α-quartz SiO2 (P3_121, trigonal)
functional: PET-OMat-S (machine-learned potential)
energy relative to the rutile structure: -185.7 meV/atom

GeO2 (Fm-3m, cubic)
functional: PBEsol
energy relative to the rutile structure: 664.6 meV/atom